Simulation summary

We ran r²SCAN, with independent particles on rhombohedral TiW₃ [R-3m] and found that its extinction coefficient k of the film at 365 nm is 2.87 and its n_film(365 nm) is 3.08.

We ran r²SCAN, with independent particles on cubic Sc₄Ru₃Al [Im-3m] and found that its extinction coefficient k of the film at 365 nm is 2.83 and its n_film(365 nm) is 3.03.

When YGaAl [P63/mmc] is calculated with r²SCAN, with independent particles, the extinction coefficient k of the film at 365 nm is 2.76 and the n_film(365 nm) is 2.65.

We ran r²SCAN+rVV10, with independent particles on cubic PaOs₃B [Pm-3m] and found that its extinction coefficient k of the film at 365 nm is 2.86 and its n_film(365 nm) is 4.39.

We ran r²SCAN, with independent particles on Re8CuAl5 [P4mm] and found that its extinction coefficient k of the film at 365 nm is 3.08 and its n_film(365 nm) is 4.28.

When tetragonal Ni₅SbAs [P4/mmm] is calculated with r²SCAN, with independent particles, the extinction coefficient k of the film at 365 nm is 2.22 and the n_film(365 nm) is 2.20.

When orthorhombic Ca₃LaGe₄ [Pmm2] is calculated with r²SCAN, with independent particles, the extinction coefficient k of the film at 365 nm is 2.64 and the n_film(365 nm) is 2.93.

We ran r²SCAN with the gap of HSE06, with independent particles on tetragonal Sc₄TaV₃Ir₈Sb₈ [P-4] and found that its extinction coefficient k of the film at 365 nm is 2.33 and its n_film(365 nm) is 3.95.

When trigonal Bi₂MgSnSeS₄ [P3m1] is calculated with r²SCAN with the gap of HSE06, with independent particles, the extinction coefficient k of the film at 365 nm is 2.29 and the n_film(365 nm) is 4.39.

We ran r²SCAN with the gap of HSE06, with independent particles on trigonal Sr₃Mg₂CdZn₃Sb₆ [P31m] and found that its extinction coefficient k of the film at 365 nm is 2.53 and its n_film(365 nm) is 3.98.

When tetragonal ErScZr₂Ru₄ [P4/mmm] is calculated with r²SCAN, with independent particles, the extinction coefficient k of the film at 365 nm is 2.48 and the n_film(365 nm) is 3.73.

We ran r²SCAN with the gap of HSE06, with independent particles on Zr3Ru5SiSb2 [P3m1] and found that its extinction coefficient k of the film at 365 nm is 2.64 and its n_film(365 nm) is 4.29.

When Ca3Mg2Al4Si4P2 [P-3m1] is calculated with r²SCAN, with independent particles, the extinction coefficient k of the film at 365 nm is 2.74 and the n_film(365 nm) is 3.47.

We ran r²SCAN with the gap of HSE06, with independent particles on monoclinic BiIr₂SbSe₂ [P2₁] and found that its extinction coefficient k of the film at 365 nm is 2.58 and its n_film(365 nm) is 3.91.

When CuGe3Si [R-3m] is calculated with r²SCAN, with independent particles, the extinction coefficient k of the film at 365 nm is 2.20 and the n_film(365 nm) is 3.87.

We ran r²SCAN with the gap of HSE06, with independent particles on orthorhombic SrTcO₃ [Imma] and found that its extinction coefficient k of the film at 365 nm is 1.50 and its n_film(365 nm) is 3.64.